DFT results

r²SCAN+rVV10 gives the etch step (*Ge)2(*GeCl)SiCl + HCl(g) → (*Ge)2SiCl2 + *GeHCl (HCl breaking the Si-Ge dimer bond; Ge in place of three of the site's Si neighbours) on silicon (100)-(2×1) with a single chlorine on each dimer atom (lateral cell area of 1.18 nm²) (remark: not checked against measurements) an E_ads of the reactant prior to reaction (more negative = stronger binding) of -0.18 eV and a reaction energy from the separated reactants to the product of 0.05 eV.